- amorphous InGaZnO₄ (a-InGaZnO₄), O atom (bonded to 1 In and 2 Ga; 2.25 Å from the defect) at interstitial H (charge +1; as a hydroxyl; nearest metals Ga at 2.4 Å, Ga at 2.5 Å, Zn at 2.7 Å, Ga at 3.0 Å and Ga at 3.1 Å): HSE06 on r2SCAN geometries (remark: such values missed their lab check; a learned potential made the glass) ¹⁷O C_Q 3.75 MHz